Computed values

compound, symmetry, theory, formation energy [eV/atom]
Cl6CsLiZn2, "C2/c, monoclinic", r2SCAN+rVV10, -1.73